Relaxed structures from a DFT study of these cases:
- HfCl4 adsorbed on a full inhibitor layer of butylphosphonic acid (bound by BuPO3H2 + OH* → PC4H10O3* + H2O; 1.4 per nm²) on amorphous WO3 with 4.1 OH per nm² (a model of tungsten's native oxide)
- the reaction [C4H9O3P]H* + HfCl4 → [C4H9O3P]HfCl3* + HCl at a full inhibitor layer of butylphosphonic acid (bound by BuPO3H2 + OH* → PC4H10O3* + H2O; 1.4 per nm²) on amorphous WO3 with 4.1 OH per nm² (a model of tungsten's native oxide)
- the reaction O-H* + HfCl4 → O-HfCl3* + HCl at a full inhibitor layer of butylphosphonic acid (bound by BuPO3H2 + OH* → PC4H10O3* + H2O; 1.4 per nm²) on amorphous WO3 with 4.1 OH per nm² (a model of tungsten's native oxide)
- HfCl4 adsorbed on a full inhibitor layer of butylphosphonic acid (bound by BuPO3H2 + OH* → PC4H10O3* + H2O; 1.4 per nm²), less one molecule per cell, on amorphous WO3 with 4.1 OH per nm² (a model of tungsten's native oxide)
- the reaction [C4H9O3P]H* + HfCl4 → [C4H9O3P]HfCl3* + HCl at a full inhibitor layer of butylphosphonic acid (bound by BuPO3H2 + OH* → PC4H10O3* + H2O; 1.4 per nm²), less one molecule per cell, on amorphous WO3 with 4.1 OH per nm² (a model of tungsten's native oxide)
- the reaction O-H* + HfCl4 → O-HfCl3* + HCl at a full inhibitor layer of butylphosphonic acid (bound by BuPO3H2 + OH* → PC4H10O3* + H2O; 1.4 per nm²), less one molecule per cell, on amorphous WO3 with 4.1 OH per nm² (a model of tungsten's native oxide)

They can include metastable forms and reference structures, such as a clean host or a free molecule. Learned potentials proposed many of the starting structures, and made any amorphous part.

A slab (C8Cl4H24HfO79P2W24), relaxed in r2SCAN+rVV10 with the first 41 atoms held:
142
Lattice="13 0 0 -6.5 11.2583 0 0 0 27.5" pbc="T T F"
O 9.265 6.312 6
O 4.03 7.802 6.834
O 5.083 1.396 6.901
O 6.802 7.093 6.995
W 8.525 6.497 7.505
O 9.619 2.319 7.848
W 5.19 7.299 7.954
O -4.59 11.031 8.09
O 8.461 4.839 8.161
O -3.351 7.589 8.39
W 5.209 1.922 8.495
O -0.436 8.037 8.541
O 4.078 3.421 8.591
O 6.772 2.964 8.651
O 0 2.267 8.779
O 4.562 5.848 8.786
O 1.914 5.646 9.039
W 8.707 3.062 9.056
O 5.324 8.605 9.173
O 6.236 0.538 9.312
O -2.498 9.727 9.434
O 3.776 1.086 9.534
O 7.17 6.813 9.628
W -1.751 8.041 9.59
W 3.143 4.679 9.686
W -3.952 10.958 9.659
O -5.116 9.355 10.006
O -2.032 6.262 10.066
O 8.383 1.628 10.191
O 9.856 3.882 10.182
O 2.038 3.284 10.321
W 0.402 2.379 10.407
O 1.269 0.734 10.642
W 6.707 8.163 10.662
O -0.513 4.042 10.75
W 7.045 0.512 11.014
O 11.819 1.503 11.228
O 2.555 7.682 11.188
O 1.342 10.29 11.179
O 3.686 5.254 11.291
O -0.996 8.367 11.286
O 5.718 9.831 11.333
W -1.939 4.957 11.429
O 5.259 7.307 11.632
O 5.399 0.18 11.754
O -3.484 10.394 11.761
O 9.232 5.716 11.981
O 7.732 7.885 12.198
W 5.113 11.236 12.203
W 3.568 7.03 12.379
O 7.226 1.757 12.496
O -1.023 6.089 12.453
O 3.264 1.695 12.552
O 3.452 10.976 12.643
O 0.646 2.666 12.814
O 10.566 3.711 12.781
W 3.876 0.159 12.93
W -0.766 8.173 13.223
W 8.753 6.788 13.341
O -2.734 7.731 13.272
O 1.011 8.747 13.293
O 2.303 6.029 13.473
O 3.584 8.453 13.576
O 12.523 0.019 13.711
O -1.39 9.735 13.682
O 7.222 5.918 14.013
O 4.604 5.823 14.051
O 5.297 0.972 14.201
O 7.965 0.051 14.285
W 6.819 1.89 14.314
W 2.305 9.751 14.336
O 6.143 3.485 14.421
W 0.774 3.131 14.497
O 2.639 3.511 14.45
O 9.692 5.468 14.519
O -3.748 10.95 14.478
O 8.672 2.875 14.57
O -0.798 4.047 14.645
W 10.226 3.728 14.654
O -0.625 7.347 14.824
O -4.655 8.162 14.891
O 10.938 1.837 14.985
W 3.027 5.278 15.077
O 3.962 10.486 15.267
W 6.055 5.559 15.446
O 0.472 1.683 15.486
H -0.867 6.718 15.599
W -4.599 9.797 15.601
W 11.76 0.398 15.702
O 1.25 4.671 15.848
O 1.727 9.143 15.837
O 6.731 10.377 16.044
O 2.724 6.763 16.089
O 5.957 7.104 16.141
O 7.008 1.472 16.208
O 4.41 4.718 16.164
H 2.139 7.544 16.208
H 0.527 5.222 16.259
O 10.388 4.009 16.558
O 7.162 4.735 16.617
O -0.882 5.893 16.814
O -3.672 9.723 17.022
H 4.549 1.494 17.171
H 7.507 3.97 17.225
H 8.857 6.509 17.321
O 11.443 0.64 17.415
H 1.961 10.85 17.426
H 2.076 1.649 17.535
P -1.709 4.862 17.533
P 7.436 1.539 17.692
O 8.65 0.46 17.834
H -2.845 7.535 17.918
O 7.928 2.877 18.096
Cl 3.792 9.111 18.11
C 4.763 1.67 18.232
O -0.694 3.861 18.18
C -3.573 6.778 18.217
H 4.918 2.75 18.341
H -0.56 11.104 18.412
C 6.045 0.917 18.614
C 2.281 1.913 18.578
H 2.356 3.002 18.631
C -2.82 5.547 18.738
H 6.665 6.336 18.7
H -1.128 3.19 18.766
H 8.127 8.334 18.9
H 3.447 0.153 19.002
H 9.502 4.741 19.033
C 3.558 1.241 19.062
H 1.419 1.605 19.172
C 8.481 7.366 19.265
Hf 4.104 11.156 19.296
H -2.216 5.808 19.614
C 7.281 6.487 19.589
H 6.286 1.028 19.675
Cl 10.56 2.232 19.965
H 7.576 5.505 19.966
H 3.735 1.483 20.114
H -3.949 7.577 20.177
Cl 6.155 10.615 20.243
H 6.654 6.957 20.348
Cl 2.498 10.631 20.929

A slab (C8Cl4H24HfO79P2W24), relaxed in r2SCAN+rVV10 with the first 41 atoms held:
142
Lattice="13 0 0 -6.5 11.2583 0 0 0 27.5" pbc="T T F"
O 9.265 6.312 6
O 4.03 7.802 6.834
O 5.083 1.396 6.901
O 6.802 7.093 6.995
W 8.525 6.497 7.505
O 9.619 2.319 7.848
W 5.19 7.299 7.954
O -4.59 11.031 8.09
O 8.461 4.839 8.161
O -3.351 7.589 8.39
W 5.209 1.922 8.495
O -0.436 8.037 8.541
O 4.078 3.421 8.591
O 6.772 2.964 8.651
O 0 2.267 8.779
O 4.562 5.848 8.786
O 1.914 5.646 9.039
W 8.707 3.062 9.056
O 5.324 8.605 9.173
O 6.236 0.538 9.312
O -2.498 9.727 9.434
O 3.776 1.086 9.534
O 7.17 6.813 9.628
W -1.751 8.041 9.59
W 3.143 4.679 9.686
W -3.952 10.958 9.659
O -5.116 9.355 10.006
O -2.032 6.262 10.066
O 8.383 1.628 10.191
O 9.856 3.882 10.182
O 2.038 3.284 10.321
W 0.402 2.379 10.407
O 1.269 0.734 10.642
W 6.707 8.163 10.662
O -0.513 4.042 10.75
W 7.045 0.512 11.014
O 11.819 1.503 11.228
O 2.555 7.682 11.188
O 1.342 10.29 11.179
O 3.686 5.254 11.291
O -0.996 8.367 11.286
O 5.709 9.819 11.334
W -1.938 4.948 11.446
O 5.277 7.295 11.64
O 5.379 0.19 11.734
O -3.494 10.406 11.751
O 9.251 5.707 12.015
O 7.757 7.859 12.19
W 5.133 11.234 12.218
O -1.002 6.093 12.434
W 3.575 7.049 12.376
O 7.224 1.707 12.512
O 3.226 1.722 12.565
O 3.48 10.994 12.685
O 10.609 3.739 12.836
W 3.864 0.187 12.913
O 0.602 2.89 12.954
W -0.732 8.186 13.185
O 2.39 5.984 13.447
W 8.748 6.781 13.365
O -2.71 7.678 13.384
O 0.984 8.679 13.383
O 3.563 8.445 13.587
O 12.593 0.012 13.69
O -1.407 9.716 13.659
O 4.661 5.838 14.11
O 7.26 5.854 14.052
O 5.271 0.944 14.191
W 6.796 1.864 14.333
O 7.953 0.025 14.365
O 6.114 3.465 14.396
O -3.769 10.962 14.443
O 8.624 2.846 14.498
W 2.392 9.778 14.484
W 0.724 3.256 14.639
O 9.692 5.456 14.601
W 10.173 3.695 14.705
O 2.61 3.511 14.759
O -0.598 7.173 14.822
O 8.254 8.18 14.838
O 10.901 1.807 14.909
O -0.924 4.048 14.92
W 3.107 5.309 15.107
H -1.418 6.725 15.079
H 0.485 5.869 15.33
O 4.001 10.447 15.315
O 0.423 1.732 15.513
O 1.107 5.117 15.496
W 6.107 5.483 15.499
W -4.606 9.806 15.564
W 11.798 0.448 15.727
O 1.756 9.1 15.898
O 6.768 10.421 16.104
O 6.911 1.574 16.236
O 4.473 4.68 16.198
O 2.888 6.783 16.168
O 6.051 7.024 16.208
O 10.049 3.798 16.653
O 7.172 4.611 16.698
H 2.145 7.163 16.675
O -3.599 9.663 16.923
H 7.347 3.825 17.294
H 8.856 6.688 17.313
O 11.441 0.784 17.36
O 8.766 0.428 17.519
H 4.398 0.764 17.692
H 9.646 0.826 17.681
P 7.462 1.286 17.664
H -0.154 10.503 17.905
Cl 1.824 3.172 17.963
Cl 0.243 7.156 18.011
P 10.529 4.095 18.106
O -0.99 4.372 18.109
H -2.628 7.199 18.06
C -3.607 6.759 18.266
O 7.694 2.602 18.357
C 6.328 0.183 18.47
H 6.625 7.078 18.599
C 4.9 0.697 18.663
H 2.134 0.195 18.85
H -4.411 8.666 18.827
C 9.547 5.369 18.87
H 9.237 2.676 18.954
O 10.226 2.825 18.964
H 8.565 4.909 19.014
Hf 0.792 5.044 19.001
H 4.913 1.708 19.083
C -4.383 7.657 19.238
H -2.336 10.005 19.175
H 0.292 11.224 19.439
C 7.195 7.189 19.524
C -2.374 11.019 19.588
Cl 2.895 5.884 19.675
C 2.68 0.181 19.795
H -3.004 5.439 19.87
H 7.164 6.234 20.053
H 6.67 7.913 20.148
H 2.617 1.183 20.224
H -3.816 7.726 20.174
H -4.336 10.753 20.469
H -1.859 10.979 20.555
Cl -0.122 4.708 21.111

A slab (C8H24O79P2W24), relaxed in r2SCAN+rVV10 with the first 41 atoms held:
137
Lattice="13 0 0 -6.5 11.2583 0 0 0 27.5" pbc="T T F"
O 9.265 6.312 6
O 4.03 7.802 6.834
O 5.083 1.396 6.901
O 6.802 7.093 6.995
W 8.525 6.497 7.505
O 9.619 2.319 7.848
W 5.19 7.299 7.954
O -4.59 11.031 8.09
O 8.461 4.839 8.161
O -3.351 7.589 8.39
W 5.209 1.922 8.495
O -0.436 8.037 8.541
O 4.078 3.421 8.591
O 6.772 2.964 8.651
O 0 2.267 8.779
O 4.562 5.848 8.786
O 1.914 5.646 9.039
W 8.707 3.062 9.056
O 5.324 8.605 9.173
O 6.236 0.538 9.312
O -2.498 9.727 9.434
O 3.776 1.086 9.534
O 7.17 6.813 9.628
W -1.751 8.041 9.59
W 3.143 4.679 9.686
W -3.952 10.958 9.659
O -5.116 9.355 10.006
O -2.032 6.262 10.066
O 8.383 1.628 10.191
O 9.856 3.882 10.182
O 2.038 3.284 10.321
W 0.402 2.379 10.407
O 1.269 0.734 10.642
W 6.707 8.163 10.662
O -0.513 4.042 10.75
W 7.045 0.512 11.014
O 11.819 1.503 11.228
O 2.555 7.682 11.188
O 1.342 10.29 11.179
O 3.686 5.254 11.291
O -0.996 8.367 11.286
O 5.691 9.835 11.305
W -1.932 4.961 11.418
O 5.261 7.313 11.643
O 5.392 0.173 11.746
O -3.488 10.37 11.759
O 9.237 5.725 11.978
O 7.743 7.878 12.194
W 5.121 11.232 12.21
W 3.567 7.042 12.385
O 3.24 1.671 12.543
O 7.232 1.738 12.493
O -1.015 6.088 12.451
O 0.646 2.683 12.749
O 10.548 3.7 12.737
O 3.467 10.973 12.701
W 3.871 0.143 12.922
W -0.73 8.168 13.219
W 8.762 6.782 13.346
O -2.716 7.703 13.331
O 1.016 8.759 13.331
O 2.294 6.055 13.484
O 3.575 8.463 13.585
O -1.387 9.716 13.674
O 6.096 11.209 13.674
O 7.226 5.916 14.027
O 4.597 5.848 14.063
O 5.279 0.971 14.182
O 7.946 0.048 14.341
W 6.788 1.912 14.3
O 6.11 3.509 14.342
W 0.776 3.15 14.432
O 2.637 3.54 14.373
W 2.346 9.784 14.397
O 8.655 2.839 14.538
O 9.684 5.423 14.52
O -3.736 10.933 14.488
W 10.219 3.677 14.597
O -0.795 4.06 14.604
O 10.982 1.806 14.755
O -0.572 7.321 14.838
O -4.698 8.17 14.877
W 3.016 5.277 15.072
O 0.52 1.691 15.408
W 6.051 5.539 15.441
O 3.952 10.499 15.351
H -0.885 6.653 15.498
W -4.616 9.794 15.6
W 11.792 0.448 15.668
O 1.26 4.627 15.852
O 1.762 9.137 15.886
O 4.395 4.695 16.148
O 2.701 6.744 16.125
O 6.727 10.399 16.072
O 6.908 1.589 16.193
O 5.96 7.065 16.184
H 2.092 7.514 16.166
H 0.518 5.135 16.304
O 10.381 3.842 16.518
O 7.13 4.668 16.602
O -0.857 5.676 16.92
O -3.693 9.67 17.025
H 4.412 1.552 17.122
O 11.556 0.985 17.278
H 7.441 3.918 17.262
H 8.888 6.364 17.349
H 1.848 10.881 17.352
H 1.924 1.703 17.528
P -1.728 4.629 17.55
P 7.34 1.527 17.683
O 8.51 0.471 17.795
H -1.106 2.594 18.023
H -2.785 7.328 17.981
C 4.633 1.686 18.186
O 7.81 2.855 18.169
O -0.851 3.519 18.239
H 4.804 2.758 18.333
C -3.542 6.59 18.257
H -0.723 11.101 18.273
C 5.901 0.899 18.535
C 2.15 1.93 18.573
H 2.23 3.016 18.66
H 6.68 6.23 18.702
C -2.84 5.32 18.753
H 3.317 0.153 18.916
C 3.432 1.237 19.012
H 9.452 4.528 19.013
H 8.207 8.172 18.96
H 1.296 1.61 19.172
C 8.523 7.186 19.308
H 6.117 0.947 19.607
H -2.238 5.536 19.642
C 7.293 6.335 19.599
H 7.556 5.332 19.941
H 3.626 1.441 20.071
H -3.909 7.355 20.231
H 6.676 6.795 20.373

A slab (C8H24O79P2W24), relaxed in r2SCAN+rVV10 with the first 41 atoms held:
137
Lattice="13 0 0 -6.5 11.2583 0 0 0 27.5" pbc="T T F"
O 9.265 6.312 6
O 4.03 7.802 6.834
O 5.083 1.396 6.901
O 6.802 7.093 6.995
W 8.525 6.497 7.505
O 9.619 2.319 7.848
W 5.19 7.299 7.954
O -4.59 11.031 8.09
O 8.461 4.839 8.161
O -3.351 7.589 8.39
W 5.209 1.922 8.495
O -0.436 8.037 8.541
O 4.078 3.421 8.591
O 6.772 2.964 8.651
O 0 2.267 8.779
O 4.562 5.848 8.786
O 1.914 5.646 9.039
W 8.707 3.062 9.056
O 5.324 8.605 9.173
O 6.236 0.538 9.312
O -2.498 9.727 9.434
O 3.776 1.086 9.534
O 7.17 6.813 9.628
W -1.751 8.041 9.59
W 3.143 4.679 9.686
W -3.952 10.958 9.659
O -5.116 9.355 10.006
O -2.032 6.262 10.066
O 8.383 1.628 10.191
O 9.856 3.882 10.182
O 2.038 3.284 10.321
W 0.402 2.379 10.407
O 1.269 0.734 10.642
W 6.707 8.163 10.662
O -0.513 4.042 10.75
W 7.045 0.512 11.014
O 11.819 1.503 11.228
O 2.555 7.682 11.188
O 1.342 10.29 11.179
O 3.686 5.254 11.291
O -0.996 8.367 11.286
O 5.693 9.837 11.302
W -1.93 4.961 11.419
O 5.264 7.31 11.639
O 5.395 0.176 11.754
O -3.486 10.384 11.769
O 9.238 5.727 11.982
O 7.75 7.886 12.188
W 5.122 11.231 12.21
W 3.569 7.035 12.381
O 3.264 1.683 12.549
O 7.237 1.725 12.509
O -1.017 6.09 12.45
O 10.557 3.705 12.739
O 3.467 10.971 12.685
O 0.643 2.668 12.771
W 3.88 0.15 12.934
W -0.736 8.167 13.216
W 8.755 6.789 13.341
O -2.719 7.707 13.343
O 1.013 8.745 13.291
O 2.295 6.045 13.482
O 3.586 8.455 13.576
O -1.383 9.718 13.678
O 6.091 11.193 13.684
O 4.599 5.817 14.035
O 7.228 5.92 14.014
O 5.289 0.968 14.218
O 7.938 0.024 14.347
W 6.811 1.892 14.326
O 2.637 3.511 14.394
O 6.148 3.495 14.388
W 2.329 9.753 14.378
O 8.681 2.841 14.531
W 0.775 3.136 14.453
O 9.689 5.43 14.53
O -3.748 10.95 14.492
W 10.229 3.696 14.601
O -0.794 4.06 14.613
O 10.984 1.792 14.733
O -0.564 7.324 14.836
O -4.73 8.193 14.852
W 3.03 5.263 15.062
O 3.95 10.478 15.324
O 0.493 1.687 15.442
W 6.052 5.566 15.44
H -0.877 6.655 15.492
W -4.645 9.809 15.59
W 11.758 0.431 15.654
O 1.264 4.633 15.841
O 1.752 9.047 15.828
O 4.417 4.69 16.139
O 2.732 6.72 16.123
O 5.911 7.115 16.123
H 2.14 7.511 16.15
O 6.703 10.416 16.096
O 7.029 1.595 16.217
H 0.53 5.15 16.29
O 10.393 3.826 16.533
O 7.154 4.769 16.624
O -0.856 5.672 16.929
O -3.72 9.655 17.006
H 4.571 1.251 17.098
O 11.403 0.961 17.27
H 7.46 3.993 17.281
H 2.094 1.286 17.45
P -1.652 4.564 17.55
H 9.558 0.894 17.743
P 7.466 1.591 17.71
H -3.672 6.643 17.757
O 8.648 0.572 17.893
H -0.992 2.517 17.902
C 4.763 1.491 18.149
O -0.685 3.434 18.074
H 4.836 2.583 18.208
O 7.812 2.978 18.157
H -1.475 7.637 18.363
H -0.406 11.036 18.358
C 2.268 1.577 18.49
H 2.262 2.669 18.523
C 6.091 0.851 18.57
C -3.268 6.505 18.766
C -2.679 5.093 18.907
C 3.588 1.012 18.994
H 9.533 4.338 18.986
H -2.823 8.576 18.957
H -2.948 11.177 18.972
H 1.422 1.221 19.08
C -2.29 7.634 19.092
H 8.874 6.568 19.443
H 6.274 0.978 19.641
H -2.067 5.012 19.808
H 3.747 1.304 20.038
C -1.722 7.575 20.505
H -1.057 6.722 20.653
H -1.139 8.471 20.724
H -2.52 7.509 21.25

A slab (C8Cl4H24HfO79P2W24), relaxed in r2SCAN+rVV10 with the first 41 atoms held:
142
Lattice="13 0 0 -6.5 11.2583 0 0 0 27.5" pbc="T T F"
O 9.265 6.312 6
O 4.03 7.802 6.834
O 5.083 1.396 6.901
O 6.802 7.093 6.995
W 8.525 6.497 7.505
O 9.619 2.319 7.848
W 5.19 7.299 7.954
O -4.59 11.031 8.09
O 8.461 4.839 8.161
O -3.351 7.589 8.39
W 5.209 1.922 8.495
O -0.436 8.037 8.541
O 4.078 3.421 8.591
O 6.772 2.964 8.651
O 0 2.267 8.779
O 4.562 5.848 8.786
O 1.914 5.646 9.039
W 8.707 3.062 9.056
O 5.324 8.605 9.173
O 6.236 0.538 9.312
O -2.498 9.727 9.434
O 3.776 1.086 9.534
O 7.17 6.813 9.628
W -1.751 8.041 9.59
W 3.143 4.679 9.686
W -3.952 10.958 9.659
O -5.116 9.355 10.006
O -2.032 6.262 10.066
O 8.383 1.628 10.191
O 9.856 3.882 10.182
O 2.038 3.284 10.321
W 0.402 2.379 10.407
O 1.269 0.734 10.642
W 6.707 8.163 10.662
O -0.513 4.042 10.75
W 7.045 0.512 11.014
O 11.819 1.503 11.228
O 2.555 7.682 11.188
O 1.342 10.29 11.179
O 3.686 5.254 11.291
O -0.996 8.367 11.286
O 5.697 9.835 11.303
W -1.935 4.957 11.424
O 5.26 7.309 11.63
O 5.403 0.184 11.765
O -3.486 10.396 11.766
O 9.226 5.732 11.982
O 7.739 7.891 12.193
W 5.121 11.229 12.21
W 3.574 7.028 12.371
O 7.241 1.725 12.523
O -1.027 6.093 12.458
O 3.291 1.686 12.592
O 10.548 3.712 12.743
O 3.467 10.958 12.68
O 0.67 2.71 12.807
W 3.88 0.134 12.948
W -0.735 8.163 13.225
W 8.752 6.791 13.346
O -2.74 7.719 13.331
O 1.011 8.742 13.308
O 2.257 6.013 13.429
O 3.577 8.411 13.601
O -1.389 9.719 13.668
O 6.087 11.199 13.683
O 4.586 5.727 13.97
O 7.179 5.944 14
O 5.323 0.932 14.248
W 6.846 1.837 14.333
O 7.951 0.033 14.379
O 6.134 3.453 14.424
W 2.336 9.733 14.409
O 8.672 2.821 14.532
W 0.783 3.134 14.498
O 9.654 5.423 14.521
O -3.747 10.929 14.492
O 2.653 3.423 14.557
W 10.221 3.691 14.62
O -0.84 4.006 14.645
O 10.947 1.77 14.762
O -0.617 7.339 14.843
O 8.257 8.168 14.885
W 3.04 5.278 14.977
O 3.961 10.446 15.313
W 6.134 5.349 15.419
O 0.46 1.674 15.46
H -0.922 6.717 15.565
W -4.645 9.797 15.606
W 11.75 0.42 15.673
O 1.2 4.792 15.674
O 1.764 9.055 15.852
H 0.477 5.307 16.128
O 2.917 6.667 16.099
O 6.699 10.401 16.102
O 4.452 4.65 16.201
O 7.057 1.609 16.273
O 5.76 6.86 16.302
O 7.318 4.643 16.467
O 10.355 3.838 16.553
O -0.954 5.745 16.868
O -3.714 9.661 17.016
H 4.65 1.373 17.153
O 11.364 0.922 17.287
H 2.219 1.251 17.348
P -1.584 4.545 17.497
H 0.955 8.694 17.488
H 7.761 3.667 17.587
P 7.497 1.519 17.739
O -0.47 3.452 17.747
H 9.574 0.751 17.776
H -0.813 2.538 17.804
Hf 4.209 6.494 17.751
O 8.644 0.49 17.951
H 8.798 5.595 18.117
C 4.793 1.573 18.22
O 8.001 2.905 18.208
H -2.553 7.507 18.207
H 4.831 2.662 18.335
C 2.285 1.5 18.411
Cl 4.078 8.721 18.435
H 2.19 2.584 18.497
Cl 0.181 8.56 18.52
H -0.413 11.107 18.549
C 6.114 0.937 18.673
H 1.432 1.04 18.915
Cl 2.418 5.407 18.856
H -4.133 7.846 18.876
H -2.858 11.173 18.945
C 3.604 1.008 18.989
C -2.408 4.824 19.045
C 9.403 5.792 19.005
C -3.22 7.269 19.04
Cl 5.845 5.536 19.179
H 10.269 3.83 19.373
H 6.326 1.138 19.728
H -1.631 5.153 19.742
H 8.759 5.563 19.858
H 3.681 1.288 20.044
H -2.388 8.782 20.346
C -2.584 7.708 20.352
H -1.629 7.212 20.537
H -3.243 7.494 21.197

A slab (C8Cl3H23HfO79P2W24), relaxed in r2SCAN+rVV10 with the first 41 atoms held:
140
Lattice="13 0 0 -6.5 11.2583 0 0 0 27.5" pbc="T T F"
O 9.265 6.312 6
O 4.03 7.802 6.834
O 5.083 1.396 6.901
O 6.802 7.093 6.995
W 8.525 6.497 7.505
O 9.619 2.319 7.848
W 5.19 7.299 7.954
O -4.59 11.031 8.09
O 8.461 4.839 8.161
O -3.351 7.589 8.39
W 5.209 1.922 8.495
O -0.436 8.037 8.541
O 4.078 3.421 8.591
O 6.772 2.964 8.651
O 0 2.267 8.779
O 4.562 5.848 8.786
O 1.914 5.646 9.039
W 8.707 3.062 9.056
O 5.324 8.605 9.173
O 6.236 0.538 9.312
O -2.498 9.727 9.434
O 3.776 1.086 9.534
O 7.17 6.813 9.628
W -1.751 8.041 9.59
W 3.143 4.679 9.686
W -3.952 10.958 9.659
O -5.116 9.355 10.006
O -2.032 6.262 10.066
O 8.383 1.628 10.191
O 9.856 3.882 10.182
O 2.038 3.284 10.321
W 0.402 2.379 10.407
O 1.269 0.734 10.642
W 6.707 8.163 10.662
O -0.513 4.042 10.75
W 7.045 0.512 11.014
O 11.819 1.503 11.228
O 2.555 7.682 11.188
O 1.342 10.29 11.179
O 3.686 5.254 11.291
O -0.996 8.367 11.286
O 5.7 9.832 11.304
W -1.936 4.956 11.423
O 5.258 7.31 11.63
O 5.405 0.178 11.765
O -3.486 10.396 11.761
O 9.22 5.725 11.988
O 7.73 7.886 12.2
W 5.121 11.228 12.208
W 3.572 7.029 12.373
O 7.235 1.734 12.518
O -1.032 6.092 12.459
O 3.299 1.692 12.571
O 10.55 3.71 12.745
O 3.467 10.963 12.666
O 0.669 2.704 12.811
W 3.878 0.139 12.94
W -0.748 8.162 13.226
W 8.747 6.787 13.349
O -2.749 7.721 13.319
O 0.998 8.732 13.309
O 2.262 6.001 13.425
O 3.565 8.403 13.612
O -1.401 9.719 13.671
O 6.079 11.197 13.689
O 4.596 5.717 13.976
O 7.186 5.945 14.034
O 5.32 0.935 14.246
W 6.85 1.829 14.329
O 7.943 0.033 14.367
O 6.144 3.448 14.444
W 2.313 9.719 14.424
O 8.675 2.826 14.533
W 0.787 3.126 14.504
O 9.667 5.426 14.524
O -3.77 10.948 14.47
O 2.658 3.412 14.553
W 10.225 3.692 14.62
O -0.837 4.002 14.652
O 10.943 1.77 14.766
O -0.637 7.335 14.842
O 8.278 8.176 14.902
W 3.048 5.269 14.972
O 3.946 10.442 15.318
W 6.134 5.338 15.445
O 0.461 1.666 15.464
H -0.915 6.692 15.553
W -4.65 9.817 15.597
W 11.739 0.411 15.668
O 1.211 4.78 15.681
O 1.727 9.063 15.861
H 0.485 5.291 16.139
O 2.925 6.67 16.083
O 6.687 10.391 16.098
O 4.445 4.642 16.211
O 7.071 1.587 16.269
O 5.755 6.854 16.319
O 7.311 4.632 16.502
O 10.352 3.842 16.562
O -0.921 5.725 16.879
O -3.708 9.735 17.005
H 4.638 1.308 17.142
O 11.361 0.914 17.287
H 2.194 1.315 17.4
P -1.574 4.53 17.499
H -3.096 7.142 17.458
H 7.734 3.625 17.604
P 7.507 1.474 17.731
Hf 4.184 6.527 17.749
H 9.595 0.728 17.767
H -0.826 2.512 17.793
O -0.475 3.424 17.751
O 8.665 0.463 17.947
C 4.813 1.531 18.2
O 7.969 2.863 18.229
H 4.907 2.62 18.28
C 2.313 1.611 18.447
Cl 4.144 8.751 18.445
H 2.292 2.702 18.483
H 8.62 5.358 18.521
C -3.28 7.194 18.536
H -0.421 11.03 18.474
C 6.119 0.852 18.641
H -4.198 7.774 18.657
Cl 2.335 5.543 18.869
H -2.064 8.944 18.864
C 3.613 1.058 19.012
H 1.447 1.238 18.999
H -1.165 7.44 18.996
H -2.917 11.223 19.006
C -2.359 4.839 19.066
C 9.447 5.796 19.078
Cl 5.769 5.491 19.186
C -2.124 7.914 19.215
H 10.345 3.857 19.449
H 6.323 1.015 19.703
H -1.547 5.198 19.707
H 3.732 1.368 20.055
H 9.105 5.868 20.115
H -2.259 7.935 20.3
